Calculated properties

compound; space group; case; theory; elastic strain energy [meV atom⁻¹]; average in-plane stress (tensile positive) [GPa]
AlGaSb2O8; P2, no. 3; +1% biaxial strain parallel to (001), zero out-of-plane strain; PET-OMat-S (machine-learned potential); 2.787; 4.070